Q: What does r²SCAN give for Li2SrBi2 (space group P4/nmm)?
A: The compression modulus is 32 GPa.

Task: estimate the Boltzmann equation in the hybrid HSE06 result for Ca3MoN4 (space group Pmn21) (temperature: 300).
Answer: direction-averaged lattice thermal conductivity κ_lat at 300 K from the HSE06 phonon BTE 9.77 W/(m K), lattice thermal conductivity along the least conductive direction at 300 K (BTE, HSE06) 7.16 W/(m K), ratio of largest to smallest principal lattice thermal conductivity at 300 K from the phonon Boltzmann equation at the HSE06 level 1.74, phonon ⟨Γ/ω⟩ at 300 K (HSE06, BTE) 1.68 % and coherence (tunnelling) conductivity normalised to total κ_L at 300 K (HSE06 + BTE) 3.43 %

Task: estimate the r²SCAN result for the (001) surface of KNb3O8 (space group P21/c).
Answer: E_vac − E_VBM 7.08 eV

Task: estimate the r²SCAN result for the (010) surface of Ag8GeS6 (space group Pna21) (remark: perhaps lowered by a distortion).
Answer: surface energy σ 0.35 J/m²

Q: What does r²SCAN give for the Sc2RhAl(102) surface (space group P4/mmm)?
A: The surface energy σ is 1.39 J/m².

Q: What does Meep, on r2SCAN+U with the gap of G0W0 from r2SCAN give for CoAl3O6 (space group R3) (gap: G0W0, wavelength: 248, period: 100, width: 30, height: 150)?
A: The polarization extinction ratio (PER) of the wire grid at 248 nm is 11.3 dB and the TM transmittance of the wire-grid polarizer at 248 nm is 66 %.

Q: What does PBEsol+U+V give for MgMo2O4 (space group Fd-3m) (element: Mo)?
A: The average linear-response Hubbard U is 4.28 eV, the average intersite interaction V with the ligands from linear-response theory is 0.83 eV and the d-orbital contribution to the valence band maximum from PBEsol+U+V is 62 %.

Q: What does r²SCAN give for Ti4Se (space group P2/c)?
A: The cell volume per atom is 18.5 Å³/atom.